First-principles data

Si2CGe (Pmc2_1, no. 26), P atom occupying a Ge lattice site, 25% P
functional: r²SCAN
density of states within about 0.4 eV of the Fermi level: 0.162 states/eV per atom

V3Si (P4_2/mmc, no. 131), under +1.5% of biaxial strain in the (001) plane
functional: LDA
remark: doubtful
density of states within about 0.4 eV of the Fermi level: 1.101 states/eV per atom

Hf3WAl2C2 (P3m1), neutral W interstitial, 32-atom cell
functional: r²SCAN
density of states within about 0.4 eV of the Fermi level: 0.392 states/eV per atom

Nb2CAs MAX phase (P63/mmc), neutral C vacancy, 32-atom cell
functional: r²SCAN
density of states within about 0.4 eV of the Fermi level: 0.328 states/eV per atom